Calculated properties

r2SCAN+DMFT at 600 K with no U on the anions, paramagnetic, from the conductivity under 0.5 eV predicts that Ni10Si2AsO16 (R-3m) (double counting: following, bands: r2scan, kelvin: 600, wavelength: 5000) has a ħω_p (DMFT, σ(ω) integrated from 0 to 0.5 eV) of 1.20 eV.